DFT results

Compound, System, Theory, Remark, Nuclear quadrupole coupling constant C_Q of ¹⁷O [MHz], Electric field gradient asymmetry parameter
amorphous phase of InGaZnO₄ (270 K/ps quench), "O atom (bonded to 1 In and 2 Ga at 1.92 to 2.14 Å), quenched structure 2, no defects", r²SCAN, "such values missed their lab check; a learned potential made the glass; the sign means little, as η is near 1", -3.39, 0.93